Simulation summary

dimerized Ge(100)-(2×1) with one terminal Ge-H bond per dimer atom, etch step (*Ge)2Ge(OH)2 + H2O(g) → (*Ge)Ge(OH)3 + *GeH (H2O breaking the Ge-Ge back bond; once the site has reacted with 1 H2O), computational cell spanning 1.28 nm² in the surface plane | RPBE//r2SCAN+rVV10 (remark: r2SCAN+rVV10 missed its lab check on barriers) | activation energy E_a with respect to the adsorbed reactant state 1.66 eV | saddle-point energy relative to the separated-reactant asymptote 1.44 eV | reverse barrier 0.75 eV
monolayer SnS2 on a polar monolayer of CuInP2Se6, √3×√3 on 1×1 cells, rotated by 30°, the polar layer strained to fit, as the polar layer's dipole switches from away from SnS2 to toward it | rev-vdW-DF2 (remark: not checked against measurements; sensitive to the choice of valence shells) | change in areal energy density -0.55 meV/Å²
hexagonal GaN, defect pair of sulfur on the nitrogen site and manganese on the gallium site (S_N–Mn_Ga), charge 0, spin 5/2, about Cs symmetry, nucleus: N with 3 Ga at 1.91 Å and 1 Mn at 2.03 Å, 2.03 Å from the atom with the most spin | HSE06 hybrid DFT | spin-up minus spin-down p occupation in the atom's PAW sphere 0.019 electrons
clean AlN(10-10) surface, etch step *NH2 + *NH → *N + NH3(g) (NH3 forming from NH2 and a neighbouring NH; once the site has reacted with 3 HBr), computational cell spanning 0.93 nm² in the surface plane | rev-vdW-DF2//r2SCAN+rVV10 (remark: not checked against measurements; other bonds change too; the initial surface may have a lower form) | reaction energy (to the separated products, at the best site found) 3.66 eV
Os (P63/mmc), (0001)[1-100] shear loading, all other σ_ij = 0 | DFT (PBEsol) (remark: the same calculation in r2SCAN missed its lab check) | ideal shear strength τ_max (first peak of true stress vs. strain) 24.9 GPa
rutile GeO2 (P42/mnm), Ga on Ge's site next to Ga on Ge's site, in its lowest form at each charge | HSE06 hybrid DFT (remark: the supercell may bias an open shell's anisotropy; not checked against measurements) | lowest principal value of the force dipole tensor at defect charge q = 0 (positive when it dilates the crystal) 1.5 eV | P_2 (q = 0), elastic dipole tensor eigenvalue with P_1 ≤ P_2 ≤ P_3 (positive for expansion) 15.5 eV | largest principal value of the elastic dipole tensor in charge state 0 (positive for lattice expansion) 20.2 eV
reaction Sc(Me-amd)3* → Sc(CH3NC(CH3)NCH2)(Me-amd)2* + H* on Al/Sc-terminated Al3Sc(111) precovered with 2.5 CH3CH(CH2)CH3 per nm², 2.03 nm² cell, Me-amd: N,N'-dimethylacetamidinate | r2SCAN+rVV10//rev-vdW-DF2 (remark: the same calculation in rev-vdW-DF2 missed its lab check on clean surfaces' barriers) | activation energy (E_a) relative to the adsorbed reactant state 1.08 eV | apparent activation energy relative to the gas-phase reactant -0.99 eV | transition-state energy relative to that on the clean surface, both referenced to the gas phase 0.73 eV
4H-SiC (P63mc), P on C's site next to P on Si's site, 4H polytype, charge 0, Cs symmetry | HSE06 at r2SCAN's lattice | ⟨d(P–C)⟩ over 3 C neighbors of the defect P 1.813 Å